{"formula": "monoclinic hafnium oxide", "case": "pair made of Cu at an interstitial site and N on the O site, charge +1, spin 1/2, on the O site with 3 Hf at a mean 2.08 Å, about C1 symmetry, nucleus: O with 1 Cu at 1.95 Å and 3 Hf at 2.15 to 2.19 Å, 1.95 Å from the atom with the most spin, mean of 2 alike", "xc": "DD-PBE0 on HSE06 geometries", "isotropic part of the ¹⁷O hyperfine tensor [MHz]": -48.0, "A_dip(¹⁷O) (A∥ = A_iso + 2A_dip) [MHz]": -17.9, "¹⁷O CQ [MHz]": -3.08, "Voronoi spin population of the atom [electrons]": 0.101}